Computed values

At the r2SCAN level, an O atom (bonded to 1 In, 2 Ga and 1 Zn; 2.62 Å from the defect) at interstitial H (charge +1; as a hydroxyl; nearest metals Ga at 2.3 Å, In at 2.5 Å, Zn at 2.5 Å, In at 2.8 Å and In at 3.4 Å) in glassy InGaZnO$_{4}$ (remark: not checked against measurements; a learned potential made the glass; includes a lasting rearrangement of the glass; without the cell's charged background, about 0.2 eV higher per unit of positive charge; with the core hole its sign may differ) shows an initial-state ΔBE(O 1s) vs. the O mean in the defect-free film of 0.09 eV and an initial-state oxygen 1s core-electron binding energy minus that of the same atom without the defect of -0.27 eV.
According to r2SCAN+rVV10//rev-vdW-DF2, the reaction Zr(MeCp)2(CH3)* → Zr(MeCp)2* + CH3* on Al-terminated D023-ZrAl3(110) (remark: this method puts whole depositions too far uphill) has a ΔE of reaction with adsorbates at infinite separation of -0.06 eV.
At the r2SCAN on HSE06 geometries level, a La dopant on a Hf site adjacent to an Al dopant on a Hf site in monoclinic hafnia (space group P2$_{1}$/c, #14) (charge -1, spin 1/2, about C1 symmetry, nucleus: O with 3 Hf at 2.05 to 2.12 Å, 4.76 Å from the atom with the most spin) (remark: this charge is never the stable one) shows a quadrupolar coupling constant χ of oxygen-17 of -0.51 MHz and an atomic spin population (Voronoi partitioning) of 0.022 electrons.
According to r2SCAN, a Si dopant on an Al site adjacent to a Hf dopant on an Al site in alpha-aluminum oxide (space group R$\bar{3}$c, #167) (charge state 0) (remark: such values missed their lab check, which had only other elements) has a ΔE$_{B}$(Al 2p) relative to the perfect crystal (initial state, mean of 2 atoms 2.9 Å from the defect centre) of -0.01 eV and a ΔE$_{B}$(Al 2p) relative to the perfect crystal (initial state, mean of 3 atoms 3.1 Å from the defect centre) of -0.34 eV.
According to r2SCAN ΔSCF on r2SCAN+rVV10 geometries, an O atom (in C5MoO5; bonded to C, and to Si of the surface; O-C 1.27 Å, O-surface Si 1.84 Å) of reacted Mo(CO)6 (split into C5MoO5 (on N and Si) and CO (on N and Si)) on clean (0001) surface of β-Si$_{3}$N$_{4}$ (coverage 0.67 × 10¹⁴ cm⁻²) (remark: not checked against measurements; the surface is metastable, as it has a lower form; other products may be lower) has a core-level O 1s binding-energy shift relative to O bonded to C in gaseous hexacarbonylmolybdenum of -1.44 eV, an initial-state part of the O 1s shift (relative to O bonded to C in gaseous hexacarbonylmolybdenum) of -0.21 eV and a final-state (screening) part of the O 1s shift (relative to O bonded to C in gaseous hexacarbonylmolybdenum) of -1.23 eV.
At the RPBE//r2SCAN+rVV10 level, the reaction O(surface) + F2(g) → 2 F(surface) + 1/2 O2(g) on α-quartz SiO$_{2}$(0001) with 9.7 F per nm², after replacing 0.7 O per nm² by 2 F each (surface unit cell of 1.44 nm²) (remark: not checked against measurements) shows an integral reaction energy at this coverage, averaged from zero coverage of -3.62 eV.
According to rev-vdW-DF2, an ordered monolayer of the sulfonic acid C4H10O3S (R-SO3H → RSO3* + H*, R = butyl, H* on a surface anion) on uncoated rutile-phase TiO$_{2}$(110) (areal density 2.61 nm⁻², 1-molecule supercell) (remark: this kind of calculation missed its lab check; sensitive to the slab's thickness) has a height of the monolayer's topmost atom above that of the uncoated surface, excluding hydrogen atoms of 3.1 Å.
According to r2SCAN + harmonic transition-state theory, an O vacancy in the interfacial region between Al$_{2}$O$_{3}$ and the As-terminated GaAs(001) substrate (1.8 Å into the amorphous Al2O3 from interface 1, the upper As-terminated (001) face of GaAs against Al2O3, total charge +2, reaction: H in the O vacancy + H on a nearby anion → the vacancy + H2) (remark: one path at one site in one model; a carrier stays in the bands, so the reacting atoms have another charge; a lower spin state wasn't relaxed; only H's modes are counted, with one too many at the saddle; no tunnelling; not checked against measurements) has a forward H/D kinetic isotope effect at 125 °C of 1.2, a forward H/D kinetic isotope effect at 400 °C of 1.1, a H/D KIE for the reverse step at 125 °C of 0.8 and a H/D KIE for the reverse step at 400 °C of 1.0.
At the r2SCAN+rVV10//rev-vdW-DF2 level, the reaction Ti(N(CH3)2)3(Cp)* → Ti(cyclo[CCHCHCHCH])(N(CH3)2)3* + H* on Si-terminated C54-TiSi2(111) precovered with 7.7 CH3 per nm² (1.82 nm² cell) (remark: the same calculation in rev-vdW-DF2 missed its lab check on clean surfaces' barriers; the barrier may be too high, as the path starts above the reactants' lowest state; the surface itself rearranges; the layer rearranges into a higher form than its reference, and a lower one may exist) shows an E$_{TS}$ − E(gas-phase reactant) of 2.09 eV.
At the r2SCAN level, an O atom (bonded to 2 Ga; 2.61 Å from the defect) at interstitial H (charge -1; as H on metal; nearest metals Ga at 1.6 Å, Ga at 1.7 Å, Ga at 2.8 Å, Ga at 3.0 Å and Ga at 3.1 Å) in amorphous GaZnO_x (Ga/Zn = 5/1) (remark: not checked against measurements; a learned potential made the glass; usually not the lowest form at this charge; without the cell's charged background, about 0.2 eV higher per unit of positive charge; with the core hole its sign may differ) shows an initial-state ΔBE(O 1s) vs. the O mean in the defect-free film of -0.09 eV and an initial-state oxygen 1s core-electron binding energy minus that of the same atom without the defect of -0.09 eV.
According to RPBE//rev-vdW-DF2, the reaction CHC(O)CCHCO* → CHC(O)CCHC* + O* on Ir(100) has a forward barrier E$_{a}$,fwd, referenced to the adsorbed reactant of 1.30 eV.
According to r2SCAN ΔSCF on r2SCAN+rVV10 geometries, an O atom (in C9H17N2O3Zr; bonded to C and O, and to Zr of the surface) of the adsorbed product of the step O-Zr(C5H5)(NMe2)2* + O3 → O-Zr(C5H5)(NMe2)(NMeCH2-OOOH)* (earlier: ZrCp(NMe2)3 binds at O-H and loses NMe2 as HNMe2) on OH-terminated m-ZrO$_{2}$($\bar{1}$11) (4.5 bridging OH nm⁻²) (coverage 0.75 × 10¹⁴ cm⁻²) (remark: not checked against measurements; the product may have lower forms) has an initial-state component of the O 1s binding-energy shift with respect to O bonded to one other O in the free O$_{3}$ molecule of -0.90 eV.
According to LAK on r2SCAN geometries, a Zn atom (bonded to 4 O; 3.68 Å from the defect) at an O vacancy holding one H (charge -1; as H on metal; the missing O was bonded to 2 In and 2 Zn; nearest metals Zn at 1.8 Å, Zn at 2.0 Å, In at 2.3 Å, In at 2.7 Å and Zn at 3.4 Å) in amorphous InZnO_x (In/Zn = 1/5) (remark: such values missed their lab check; a learned potential made the glass; it may ionize in a larger cell; metals trap two of the electrons, and in HSE06 such forms are almost never as stable as charge +1) has a ⁶⁷Zn quadrupolar coupling constant C_Q of 21.5 MHz.
According to transition-state theory with Eckart tunneling on ωB97M-V//ωB97X-D3(BJ), the gas-phase silylation InF3 + SiHCl3 → In(SiCl3)F2 + HF (remark: not checked against measurements) has a log10 of the fraction of collisions leading to reaction at 100 °C (high-pressure limit) of -16.9, a log10 of the fraction of collisions leading to reaction at 200 °C (high-pressure limit) of -14.4, a log10 of the fraction of collisions leading to reaction at 300 °C (high-pressure limit) of -12.7 and a log10 of the fraction of collisions leading to reaction at 400 °C (high-pressure limit) of -11.6.
At the optB88-vdW on rev-vdW-DF2 geometries level, an ordered monolayer of the phosphonic acid C12H11O3P (R-PO(OH)2 → RPO3H* + ½ H2, R = biphenyl-4-yl) on clean Co(0001) (areal density 3.17 nm⁻², 1-molecule supercell) (remark: this kind of calculation missed its lab check; such changes were mostly too negative; noisy by about 0.05 eV) shows a change in work function after coating (Δφ) of -1.54 eV.
According to rev-vdW-DF2, the band of the wag of NH2 bonded to two Ru (2 modes per cell) at the reacting site after the step N2H4 → NH2* + NH2* (N2H4 dissociates at its N-N bond) on bare Ru(0001) (1.0 nm² cell) (remark: such values missed their lab check in r2SCAN+rVV10; the product may have lower forms) has an ω$_{harm}$ (intensity-weighted mean) of 690 cm^-1.
According to r2SCAN+rVV10, V_Mo in the near-interface region of amorphous HfO$_{2}$ on a MoS$_{2}$ monolayer (interface 2, 3.1 Å into the single-layer MoS$_{2}$, bonded to 6 S) (remark: one site in one model; the carrier is trapped on other atoms nearby; not converged with the cell's size; a broken-symmetry spin state; the same calculation in HSE06 missed its lab check) has an effective Hubbard correlation energy U of the defect at charge +2 of 0.38 eV and an effective Hubbard correlation energy U of the defect at charge +1 of 0.09 eV.
At the harmonic transition-state theory on optB88-vdW//rev-vdW-DF2 level, the reaction Hf(cyclo[CCHCHCHCH])(N(CH3)2)3* → Hf(N(CH3)2)3* + cyclo[CCHCHCHCH]* on Si-terminated HfSi(210) (axes b < c < a) (remark: the same calculation in rev-vdW-DF2 missed its lab check on barriers; an adsorbate's ring lies on the surface, and has nearly left its metal) shows a log10 of the forward rate constant in s⁻¹ at 200 °C of 2.2, a log10 of the forward rate constant in s⁻¹ at 300 °C of 3.9 and a log10 of the forward rate constant in s⁻¹ at 400 °C of 5.1.
According to r2SCAN molecular dynamics, the recoil ejection of SiI from the surface of H-terminated Si(100)-(2×1) (initially one H per dimer atom) with 6.8 H atoms per nm² replaced by I (kick along the outward normal to the group SiI as a whole, which has 3 Si-Si bonds to the surface and whose Si lies 2.45 Å below the highest atom, 1.18 nm² cell at 0 K, one trajectory after a recoil of 27.43 eV, the departing fragment being the kicked atoms with any ligands that hung on them, less any that have broken away) has an out-of-plane kinetic energy of the departing fragment at 67.3 fs of 19.17 eV, an out-of-plane kinetic energy of the departing fragment at 77.73 fs of 18.58 eV, an out-of-plane kinetic energy of the departing fragment at 88.36 fs of 18.09 eV, an out-of-plane kinetic energy of the departing fragment at 134.21 fs of 2.04 eV and an out-of-plane kinetic energy of the departing fragment at 147.35 fs of 2.16 eV.
According to B3LYP-D4/C-PCM, the first transition state in the aqueous oxidation of the Si-Si bond of SiF3-SiH2BH3⁻ (a cluster model of boron-doped silicon) by peracetic acid (3 further explicit waters, etchant at 1 mol/L, multistep oxidation; at this point: Si-O forms and H transfer) has a d(Si–Si) for the bond to the leaving group of 2.352 Å, an imaginary frequency (absolute value) of 486 cm^-1, a Si-O distance (forming bond) of 2.091 Å and a forming bond–leaving group bond angle of 86 °.
According to optB88-vdW//rev-vdW-DF2, *RhCl(CO)$_{2}$ → *Rh(CO)$_{2}$ + *Cl on NH*-precovered Rh(211), 7.5 NH* nm⁻² (1.07 nm² surface supercell) (remark: the same calculation in rev-vdW-DF2 missed its lab check on clean surfaces' barriers; the layer rearranges into a higher form than its reference, and a lower one may exist) has an E$_{TS}$ − E(gas-phase reactant) of -3.10 eV.
According to rev-vdW-DF2, SiHCl$_{3}$* → SiCl$_{3}$* + H* on NbSi$_{2}$(10$\bar{1}$2), Si-terminated, 7.8 CH$_{3}$ nm⁻² precoverage (1.53 nm² surface supercell) (remark: this method missed its lab check on clean surfaces' barriers; the surface itself rearranges; the layer rearranges into a higher form than its reference, and a lower one may exist; may include a further rebuilding of the surface; the saddle is mainly another motion than the bond's breaking; the clean surface's value is doubtful) has a transition-state destabilisation relative to the clean surface, both energies referenced to the gas (positive = less stable) of 1.04 eV.
According to r2SCAN+rVV10//rev-vdW-DF2, dmap adsorbed on Al/Ni-terminated NiAl(110) precovered with 2.4 dmap per nm² (1.64 nm² cell, dmap: 1-dimethylamino-2-propoxide) (remark: the same calculation in rev-vdW-DF2 missed its lab check on clean surfaces; the layer rearranges into a higher form than its reference, and a lower one may exist; the layer has a lower arrangement that the search missed; the clean surface's cell may differ in width) has an adsorption energy penalty vs. the clean surface (positive = weaker binding) of 1.31 eV.
At the r2SCAN+rVV10//rev-vdW-DF2 level, solid Ho(C5H4SiMe3)3 (C5H4SiMe3 has SMILES C[Si](C)(C)c1cc[cH-]c1) (molecular crystal, space group Pbca, 8 formula units per primitive cell) (remark: the same calculation in rev-vdW-DF2 missed its lab check on differences between like compounds) shows an electronic energy change on sublimation (no vibrational terms) of 154.9 kJ/mol and a latent heat of sublimation at 298 K, estimated by subtracting 2RT from the static energy of 149.9 kJ/mol.